Q: What does HSE06 give for a neutral O vacancy defect (site 1 of 2) in AgBO2 [C2/m] (32-atom cell)?
A: The theoretical largest gap near EF is 2.484 eV and the theoretical E_LUMO − E_HOMO is 2.484 eV.

Q: What does PBEsol give for VFe2NiPt2 [I4mm]?
A: The near-Fermi-level density of states (DOS, window half-width ≈ 0.4 eV) is 0.845 states/eV per atom, the degree of spin polarisation around EF is -14.71 %, the maximum atom-resolved spin moment is 2.702 Bohr magnetons and the formation energy referenced to the P4/mmm phases of VFe2Pt3 and VFe2Ni3 is -5.229 meV atom⁻¹.